DFT results

compound & space group & system & method & remark & result \\
\hline
Pd2CuIn & P4/mmm & +2% biaxial strain in the (110) plane & HSE06 hybrid DFT & - & density of states within about 0.2 eV of the Fermi level 0.169 states/eV per atom; mean Fermi velocity 6.847 10⁵ m/s \\
rhombohedral Y₂RuCo₃ & No. 166 & - & PET-OMat-S (machine-learned potential) & - & formation energy -0.2 eV/atom \\
tetragonal ordered Sn₀.₆₂₅Ge₀.₃₇₅O & No. 107 & cell parameters taken from Pb₅Ge₃O₈ & r2SCAN meta-GGA & - & theoretical band gap 1.3 eV \\
Mo2Pt2S5Te3 & P3m1 & - & DFT-LDA & - & density of states within about 0.4 eV of the Fermi level 0.461 states/eV per atom \\
Fe2Ni7 & P-62m & +1.2% biaxial strain in the (10-10) plane & r2SCAN meta-GGA & - & theoretical band gap 0.0 eV \\
tetragonal PtRhNiAl₃ & No. 99 & -1.2% [110] uniaxial strain & HISS+SOC & - & density of states within about 0.2 eV of the Fermi level 0.222 states/eV per atom; energy relative to the unstrained cell 1.446 meV/atom; uniaxial stress, positive in tension -2.278 GPa \\
RhPt8 & I4/mmm & - & BLYP & - & theoretical band gap 0.0 eV \\
rhombohedral PdB₂SiO₆ & No. 148 & - & r2SCAN meta-GGA & doubtful: a missing or small moment may come from starting with too little spin, or none & formation energy -2.1 eV/atom \\
tetragonal AsSO & No. 139 & - & SevenNet-0 (machine-learned potential) & without LO-TO splitting & highest zone-center phonon 489 cm-1 \\
Ni3CuO & Pm-3m & - & WC & - & Poisson's ratio (Hill average) 0.368; longitudinal speed of sound in a polycrystal 5.974 km/s; transverse speed of sound in a polycrystal 2.731 km/s; elastic Debye temperature 421.2 K \\
triclinic C₅H₄N₂O₃S₂ & No. 2 & -3.6% biaxial strain parallel to (001), zero out-of-plane strain & r2SCAN meta-GGA & - & theoretical band gap 2.2 eV \\
monoclinic PbGeBr₄ & No. 12 & - & optB88-vdW & doubtful: it includes the strain energy of another functional's geometry & energy relative to the C2 structure 0.330 meV/atom \\